Computed values

Compound & Symmetry & Case & Functional & Remark & Surface energy per unit area [J m⁻²] \\
\hline
Ta2MnB4 & Immm, No. 71 & (015) slab & r²SCAN & - & 2.78 \\
Zn6SbAs3 & Ia-3 & (332) surface & r2SCAN+rVV10 & perhaps lowered by a distortion & 0.52 \\
V2CrTcNiAlB4 & Pmm2, No. 25 & (001) slab & r²SCAN & - & 2.39 \\
La2BeGeSiB & P63mc, No. 186 & (10-10) slab & GGA-PBEsol & - & 1.39 \\
SrMnO2 & P3m1, No. 156 & (11-20) slab & r2SCAN+U & - & 0.66 \\
zinc gallium sulfide & P-3m1, No. 164 & (21-30) slab & r²SCAN & - & 0.16 \\
diarsenic triselenide & C2/m, No. 12 & (20-3) slab & r2SCAN+D4 & - & 0.20 \\
In2Ti2O7 & C2/m, No. 12 & (20-1) slab & r²SCAN & - & 1.11 \\
Ag2NbSbO6 & C2, No. 5 & (001) slab & r²SCAN & may be polar & 1.25 \\
TlMgGaF6 & Imma, No. 74 & (011) slab & r²SCAN & - & 0.65 \\
BiInO3 & R3c & (0001) surface & r²SCAN & may be polar & 1.16 \\
Ni18AlO38 & P-3, No. 147 & (0001) slab, spin-paired calculation & r²SCAN & - & 0.04 \\